{"formula": "Ra6SbAs2", "sg": "C2/m", "xc": "r2SCAN+D4", "V/N [Å³/atom]": 60.1}
{"formula": "(103)-oriented SrNdAlGeO6 surface", "sg": "P42/m", "xc": "r2SCAN", "surface formation energy [J m⁻²]": 1.45}
{"formula": "SrNdON", "sg": "P4/nmm", "xc": "r2SCAN", "E_form [eV per atom]": -2.21}
{"formula": "HfSnS4", "sg": "P2/c", "xc": "HSE06+D3", "net spin moment [Bohr magnetons per atom]": 0.00}
{"formula": "breithauptite (NiSb)", "sg": "P63/mmc", "xc": "r2SCAN, with the LDA for the positron", "positron bulk lifetime τ_b [ps]": 147}
{"formula": "SnP", "sg": "P-3m1", "case": "(0001) surface", "xc": "r2SCAN+rVV10", "IP [eV]": 5.11}
{"formula": "tetragonal Ni12P5", "case": "H interstitial defect (H_{i})", "xc": "r2SCAN", "ΔM_tot of the cell on adding one H atom [μB]": 0.00}
{"formula": "Ni3GeSi5", "sg": "P-3m1", "xc": "r2SCAN", "V/N [Å³/atom]": 13.4}
{"formula": "Nb6O", "sg": "P-1", "xc": "r2SCAN", "V/N [Å³/atom]": 16.4}
{"formula": "Sr6Mn2TiGe3O18", "sg": "P3m1", "xc": "r2SCAN", "highest magnetic moment on any atom [μB]": 2.43, "FM stabilisation energy against the most favourable competing order [meV per magnetic atom]": -51}
{"formula": "(11-20)-oriented PbNb2O6 surface", "sg": "R3m", "xc": "PBEsol", "surface formation energy [J m⁻²]": 0.87}
{"formula": "Hg2GeO4", "sg": "Fddd", "xc": "r2SCAN", "compression modulus [GPa]": 69}